Calculated properties

triclinic Mg4CdHgSe6 (magnesium cadmium mercury selenide) in P1, triclinic
functional: DFT (PBEsol)
energy of mixing from Mg2CdSe3 and Mg2HgSe3 in the Cc structure: 0.124 meV/atom